Simulation summary

Compound, Space group, System, Theory, Result
K2NiF4-type MnO4Sr2, -, uniaxially strained by -2% along [110], DFT-PBEsol, net moment 0.0 μB/atom
ordered CuIn0.5Al0.5O2, #164, at the lattice parameters of Cu2GaAlO4, DFT-PBE, mean electron mass 0.54 m_e
tetragonal rutile O2Sn, -, under 4 GPa pressure, GLLB-SC, hole mass (harmonic mean over directions) 1.646 m_e
In3GaAl2N6 (indium gallium aluminum nitride), #8, "(001) biaxial strain, ε = +1.2%", rev-vdW-DF2, mean electron mass 0.13 m_e